{"formula": "otherwise clean Si(001)-2×1, with its top layer of Ge", "case": "reaction SiHCl* → Si* + HCl(g) (elimination from an adsorbed fragment; the group's Cl leaves with one of its own H atoms) bridging neighbouring atoms of two dimers in one row (Ge and Ge), 2.36 nm² cell", "xc": "r2SCAN+rVV10", "remark": "not checked against measurements; a lower path may exist; the products lie above the transition state; the saddle covers only part of the step", "activation energy from the start of the reaction path [eV]": 1.05, "overall activation energy, largest rise from any state to a later one, with desorption included [eV]": 1.94}
{"formula": "NH3* → NH2* + H* on N/Ti-terminated TiN(100)", "xc": "rev-vdW-DF2", "remark": "this method missed its lab check", "activation barrier relative to the adsorbed reactant [eV]": 1.06, "apparent activation barrier, referenced to the gas-phase reactant [eV]": 0.20}